Calculated properties

## (10-10)-oriented Ta4W2Mo3 surface (space group P-3m1, no. 164), 3.9 Å thick film
PBEsol results
γ_surf: 3.38 J/m^2

## (100)-oriented CoNbGe2 surface (space group P4/nmm, no. 129), 5.5 Å thick film
PET-OMat-S (machine-learned potential) results
γ_surf: 1.81 J/m^2